Simulation summary

Formula  Space group  Theory  Result
YScIrO6  P-31c, #163  r2SCAN  pressure coefficient of the band gap dE_g/dP -5.4 meV/GPa; theoretical band-gap deformation potential dE_g/d ln V 0.79 eV; theoretical change in the smallest direct energy gap per unit volumetric strain 0.97 eV; volume scaling exponent of the magnetic moment 0.13; incompressibility K 148 GPa
Ca4Au5Ge3  Cm, #8  r2SCAN  partial DOS of Ca 3d states at EF per eV and Ca atom 0.33; partial DOS of Au 5d states at EF per eV and Au atom 0.062; partial DOS of Ge 4s states at EF per eV and Ge atom 0.025; partial DOS of Ge 4p states at EF per eV and Ge atom 0.38